Computed values

We ran PET-OMAD-S (machine-learned potential) on a neutral tellurium self-interstitial in HgZnTe2 (C222, no. 21) (24-atom supercell, referenced to the pure elements) (remark: doubtful: the cell, or its vacuum, may be too small for this result) and found that its formation energy E_f is 1.8 eV. When a neutral Sn-on-S antisite (site 2 of 5) in Hf2Sn2S5Se3 (Pm) (24-atom cell, from the pure elements) is calculated with rVV10 (remark: doubtful: the cells may differ in a second way, such as a distortion that only some of them made, so their differences needn't come from the stated change), the formation energy E_f is 3.3 eV. We ran MACE-MPA-0 (machine-learned potential) on a neutral vacancy on the copper sublattice (site 1 of 2) in YPd6Cu6 (C2/m, no. 12) (26-atom supercell, referenced to the pure elements) and found that its formation energy E_f is 1.2 eV. We ran DFT (LDA) on a neutral tin antisite on the tellurium site (site 3 of 4) in Sn2GeSeTe2 (P3m1, no. 156) (48-atom supercell, referenced to the pure elements) (remark: doubtful: it includes the strain energy of another functional's geometry) and found that its formation energy E_f is 1.5 eV. We ran PET-OMat-S (machine-learned potential) on a neutral aluminum antisite on the antimony site (site 2 of 5) in Ga2Al5As2Sb5 (R3m, no. 160) (42-atom supercell, referenced to the pure elements) and found that its formation energy E_f is 2.1 eV. When a neutral Al-on-Hf antisite (next to 4 Al and 8 Hf) in Hf6InAl (P4/mmm) (32-atom cell, from the pure elements) is calculated with DFT-HSE06 (remark: doubtful: it includes the strain energy of another functional's geometry), the formation energy E_f is -0.5 eV. When a neutral vacancy on the oxygen sublattice (next to 1 Hf and 2 Ti) in Hf2TiGeO8 (P2/m, no. 10) (24-atom supercell, referenced to the pure elements) is calculated with WC (remark: doubtful: it includes the strain energy of another functional's geometry), the formation energy E_f is 6.2 eV. We ran DFT (LDA) on a neutral silicon antisite on the germanium site (site 8 of 8) in SnGe8Si3 (Pm, no. 6) (24-atom supercell, referenced to the pure elements) (remark: doubtful: it includes the strain energy of another functional's geometry) and found that its formation energy E_f is 0.0 eV.